r2SCAN+rVV10 gives Sr4Dy4AgCu2AuTe6Se6 (Pm, No. 6) (temperature: 100) a lattice thermal conductivity in its best direction at 100 K by the Boltzmann equation in r2SCAN of 2.55 W/(m K), a mean lattice thermal conductivity with one isotope of each element at 100 K by the Boltzmann equation in r2SCAN of 1.85 W/(m K), a share of the heat-carrying phonons' scattering that is by four-phonon collisions at 100 K by the Boltzmann equation in r2SCAN of 6.5 %, a free path beyond which half of the heat is carried at 100 K by the Boltzmann equation in r2SCAN of 26.2 nm, a lattice thermal conductivity along a at 100 K by the Boltzmann equation in r2SCAN of 1.56 W/(m K) and a lattice thermal conductivity along b at 100 K by the Boltzmann equation in r2SCAN of 2.55 W/(m K).